PtInGa (No. 216), (110) surface, 6.5 Å film | PET-OMat-S (machine-learned potential) | surface formation energy 0.70 J m⁻²
SnO2 (I4/m), (100) surface, 5.3 Å film | PBEsol+D3(BJ) (remark: doubtful: it includes the strain energy of another functional's geometry) | surface formation energy 1.09 J m⁻²
RbC8 (No. 191), (10-10) surface, 12.8 Å film | PET-OMat-S (machine-learned potential) | surface formation energy 2.47 J m⁻²
monoclinic NiTi, (010) surface, 11.9 Å film | DFT-PBE (remark: doubtful: it includes the strain energy of another functional's geometry) | surface formation energy 2.17 J m⁻²
bcc Fe (Im-3m), (001) surface, 18.4 Å film | EAM (force field) | surface formation energy 1.79 J m⁻² [experiment: Fe (δ, Im-3m): mean surface energy 2.22 J/m² (high temperature, near melting point)]
rock-salt TiN (Fm-3m), (110) surface, 7.5 Å film | DFT-PBE | surface formation energy 2.68 J m⁻²
beta-MoSi2, (0001) surface, 10.9 Å film | DFT-PBE | surface formation energy 2.02 J m⁻²
rock-salt PbSe (No. 225), (110) surface, 13.1 Å film | PET-OMAD-S (machine-learned potential) | surface formation energy 0.37 J m⁻²
SrSnS2 (No. 14), (010) surface, 17.5 Å film | DFT-PBEsol | surface formation energy 0.29 J m⁻²
CoPtGeSi (No. 31), (100) surface, 5.2 Å film | DFT-PBEsol | surface formation energy 1.92 J m⁻²
Sb2SSeTe (P21/m), (010) surface, 4.1 Å film | rVV10 (remark: doubtful: it includes the strain energy of another functional's geometry) | surface formation energy 0.27 J m⁻²
Ag2NiSn (No. 129), (100) surface, 4.2 Å film | DFT-PBEsol | surface formation energy 1.11 J m⁻²